DFT results

AlGaNi (space group F-43m) by hybrid DFT (HSE06) → DOS near EF (about ±0.2 eV) 0.328 states/eV per atom, average electron speed at the Fermi level 12.02 10⁵ m/s, Hill-averaged shear modulus GH 48.38 GPa, aggregate Young's modulus Y (VRH) 128.0 GPa, elastic stiffness coefficient c11 182.0 GPa, elastic stiffness coefficient c12 89.50 GPa
CdSnAsSb (space group R3m), +4.5% uniaxial strain along [0001] by hybrid DFT (HSE06) → DOS near EF (about ±0.2 eV) 0.019 states/eV per atom, energy difference ΔE with respect to the unstrained lattice 11.61 meV atom⁻¹, uniaxial stress (tension positive) 2.395 GPa